formula	symmetry	case	theory	remark	result
C6H6BrCdNO3	P-1	hole transport	r²SCAN with spin–orbit coupling	The holes are so heavy that they may hop rather than move in bands, which the calculation assumes	S at carrier concentration 1e+18 cm⁻³ and T = 300 K 724 μV/K; S at carrier concentration 1e+19 cm⁻³ and T = 300 K 526 μV/K; S at carrier concentration 1e+20 cm⁻³ and T = 300 K 329 μV/K; S at carrier concentration 1e+21 cm⁻³ and T = 300 K 142 μV/K
Sn2GeF8	C2/m	-	r²SCAN+rVV10	-	Δa/a (%) per 1% ΔV/V 0.23; percent change in lattice parameter b per 1% change in volume 0.07; percentage lattice strain Δc/c at 1% volume dilatation 0.71